Simulation summary

## single Cu adatom on Cu(100) with a 3:1 Cu:Zr mixed surface layer
r²SCAN+rVV10 results
remark: the added element's arrangement is assumed
distance to the closest Cu atom at the transition state for the easiest surface hop: 2.24 Å
Δz from the clean surface's topmost atom, at the saddle point of the hop with the lowest activation energy: 1.48 Å
net Bader charge at the saddle point of the lowest-energy hopping path: -0.32 e
abs(μ_spin) on the adatom (Hirshfeld, easiest-hop saddle): 0.00 μ_B